Computed values

| crystal | symmetry | system | theory | result |
|---|---|---|---|---|
| ZrAgNi4 | F-43m | - | r2SCAN | ΔEf -0.32 eV/atom |
| Nb2Cr | I4/mcm | - | OFR2 | density of electronic states g(E) within roughly 0.2 eV on either side of the Fermi level 1.254 states/eV per atom |
| Al2Se3 | Cc | -2% (001) biaxial strain | HLE16 | mean electronic dielectric constant ε∞ 4.858; direction-averaged n(0) 2.204 |
| ordered BeSiP1.5Sb0.5 | C2 | - | TASK | computed Eg 1.26 eV |